Within r²SCAN, Ba2HfZrSi2O10 (space group P-1) (remark: doubtful: the cell is unstable against strain in DFT) is found to have a bulk elastic modulus of 82 GPa.

Mo2GeSi3 (space group #8) was studied in MACE-MPA-0 (machine-learned potential), where its bulk elastic modulus equals 224 GPa.